With revTPSS, we obtain for FeCaOS (space group #36) (P = 4 GPa) a largest single-site spin moment (m_max) of 3.046 μB.
With DFT-r2SCAN, we obtain for hexagonal CrSi₂ (under uniaxial strain of +2.4% in the [0001] direction) an effective mass of electrons of 0.89 m₀. In experiments on unstrained CrSi2 (C40, P6222), the electron mass is 20.2 m_e (density-of-states).
Calculations on AuAlCl₄ (gold aluminum chloride) (space group #12) (P = 3 GPa) with PBE+D3(BJ) yield a volume per atom of 20.4 Å³/atom.
Calculations on an isolated sheet of W₂SeS₃ with HSE06@PBE (remark: doubtful) yield an ionisation energy of 5.50 eV.
Calculations on GeSb₂Se₂Te₂ (space group #119) with DFT-PBEsol yield an a-axis lattice constant of 5.818 Å, a c-axis length of 11.79 Å, a ρ of 6.067 g/cm³ and an average nearest-neighbor distance ⟨dNN⟩ of 2.877 Å.
Calculations on intermetallic NbCo₂Al (space group #123) with DFT-PBE yield a formation enthalpy of -0.36 eV/atom.
Calculations on In₂TeSe (space group #160) with DFT (LDA) (remark: doubtful: the gap is so narrow that the bands may be crossed or inverted) yield a calculated bandgap energy of 0.13 eV.
Calculations on La₂MnNiO₆ (lanthanum manganese nickel oxide) (space group #225) with DFT-r2SCAN yield an a-axis lattice constant of 7.697 Å, a ρ of 7.100 g/cm³ and an average nearest-neighbor distance ⟨dNN⟩ of 2.058 Å.
Calculations on TaW₂N₃ (tantalum tungsten nitride) (space group #190) with MACE-MPA-0 (machine-learned potential) yield a formation enthalpy of -0.52 eV/atom.
With DFT-PBEsol, we obtain for K₂LaScTe₄ (potassium lanthanum scandium telluride) (space group #12) a volume per atom of 34.5 Å³/atom.
Calculations on 4H-Cu (+1.5% uniaxial deformation along [112̄0], cell otherwise fixed) with DFT-PBE (remark: doubtful: it includes the strain energy of another functional's geometry) yield an E_strain of -16.66 meV per atom.
With PBE+U, we obtain for EuPt₂NiGe₂ (europium platinum nickel germanide) (space group #194) a largest single-site spin moment (m_max) of 6.710 μB.
Calculations on TiMoAlC (titanium molybdenum aluminum carbide) (space group #164) (+2% (0001) biaxial strain) with DFT-PBEsol yield a volume per atom of 13.6 Å³/atom.
Calculations on WSe₃ (tungsten selenide) (space group #113) with DFT-r2SCAN yield an effective mass of electrons of 1.82 m₀.
Calculations on BaAl₂ZrO₆ (barium aluminum zirconium oxide) (space group #123) with rigid-ion Morse (force field) (remark: without LO-TO splitting) yield an ω_max(Γ) of 883 1/cm.
Calculations on IrCo3GeSi3 (space group R3) with SevenNet-l3i5 (machine-learned potential) yield a lowest optical phonon frequency at Γ (imaginary shown as negative) of 87.61 1/cm.